Ag2RhCl6 (R-3) by r2SCAN+D3(BJ) -> lattice parameter a 6.521 Å, c-axis length 16.32 Å